Computed values

compound  case  functional  remark  result
amorphous Si3N4 with 4.3×10¹⁴ cm⁻² NH2 and 4.3×10¹⁴ cm⁻² NH  reaction N-H* + SiMe3(NEt2) → N-SiMe3* + HNEt2 (SiMe3(NEt2) = (diethylamino)trimethylsilane), 1.16 nm² supercell  r2SCAN+rVV10  one patch of a glass that a learned potential made; the slab has a lower form  transition-state Bader charge of the reacting H atom 0.46 e; transition-state Bader charge of the reacting Si atom 2.95 e
α-cristobalite SiO2(101) with 4.9 NH2 per nm²  reaction N-H* + HfCl4 → N-HfCl3* + HCl (first ligand exchange), 1.63 nm² cell  r2SCAN+rVV10  the surface is metastable, as it has a lower form  transition-state Bader charge of the reacting H atom 0.43 e; transition-state Bader charge of the reacting Hf atom 2.52 e; transition-state Bader charge of the reacting Cl atom -0.60 e